WMoRu6 (P-6m2), (11-20)-plane biaxial strain: -1.5% / MACE-MPA-0 (machine-learned potential) / E_strain: 13.53 meV per atom / mean in-plane stress σ∥ (positive = tensile): -10.14 GPa
Sn7ZnO8 (Cm) / rev-vdW-DF2 / reciprocal of the direction-averaged inverse hole effective mass: 2.426 m₀
GeSi3O8 (Immm), at 2 GPa / GGA-PBEsol (remark: without LO-TO splitting) / maximum zone-center phonon frequency (no LO-TO splitting): 913 cm^-1
Al3As2P (P3m1) / r²SCAN (remark: without LO-TO splitting) / maximum zone-center phonon frequency (no LO-TO splitting): 435 cm^-1
TiTaC2 (Pmmn) / MACE-MPA-0 (machine-learned potential) (remark: without LO-TO splitting) / maximum zone-center phonon frequency (no LO-TO splitting): 679 cm^-1
Pt2Ni2SiGe3 (Pm), +1% uniaxial deformation along [001], cell otherwise fixed / GGA-PBEsol / density of states N(E) averaged over approximately EF ± 0.2 eV: 0.373 states/eV per atom / E_strain: 0.752 meV per atom / uniaxial stress (tension positive): 2.214 GPa
Ge2V2Te5 (P-3m1) / DFT-LDA / density of states N(E) averaged over approximately EF ± 0.2 eV: 0.858 states/eV per atom / spin polarisation near the Fermi level: 95.06 % / highest spin magnetic moment among all atomic sites: 2.547 μB
SiGe (Imm2), uniaxially strained by -0.8% along [100] / Tersoff (force field) / mean atomic volume: 21.2 A^3/atom
TiTaW2Mo4 (P4/mmm), +2.25% biaxial strain in the (001) plane, other dimensions held / EAM (force field) / E_strain: 27.77 meV per atom / mean in-plane stress σ∥ (positive = tensile): 11.53 GPa
ScBa2TaO6 (P4/mmm) / r²SCAN (remark: doubtful) / reciprocal of the direction-averaged inverse hole effective mass: 0.819 m₀
V2NbN3 (P-3m1) / r²SCAN / density of states N(E) averaged over approximately EF ± 0.2 eV: 0.706 states/eV per atom
Hg2Mg2SeSTe2 (Pmm2) / PET-OMAD-S (machine-learned potential) / enthalpy of formation: -0.59 eV/atom
In2Al3As5 (C2), (001)-plane biaxial strain: -2% / PBE+D3(BJ) / computed band gap: 0.90 eV
SbGaSe2Te, two-dimensional (2D) nanosheet / GGA-PBEsol (remark: doubtful) / electron affinity: 4.38 eV
BaSrZr2O6 (P4/mmm), +3% biaxial strain in the (001) plane / GGA-PBEsol / mean atomic volume: 15.1 A^3/atom
Pb2SSe (P4/nmm) / rev-vdW-DF2 / reciprocal of the direction-averaged inverse hole effective mass: 0.129 m₀
Hf3ScN4 (Pm-3m) / DFT-LDA / density of states N(E) averaged over approximately EF ± 0.2 eV: 0.256 states/eV per atom
BaPbZr2O6 (P4/mmm), +3% uniaxial deformation along [110], cell otherwise fixed / GGA-PBEsol / computed band gap: 2.98 eV
Co6TaGeSi (P-6), FM ordering / revTPSS / magnetization M: 0.41 μB per atom
β-Si3N4 (P63/m), -2.4% biaxial strain in the (0001) plane / MACE-MPA-0+D3(BJ) (machine-learned potential) / E_strain: 20.66 meV per atom / mean in-plane stress σ∥ (positive = tensile): -13.34 GPa
MgPbO3 (R3c), under 5 GPa pressure / PW91 / computed band gap: 1.12 eV
CsGaOSe (Pmm2), under 4 GPa pressure / SevenNet-l3i5 (machine-learned potential) / mean atomic volume: 23.7 A^3/atom
InGaN2 (P-4m2) / revPBE+D3(BJ) / mean atomic volume: 13.5 A^3/atom
Sr2HfZrO6 (Amm2) / GGA-PBE / computed smallest valence-to-conduction band gap at the same k-point: 3.971 eV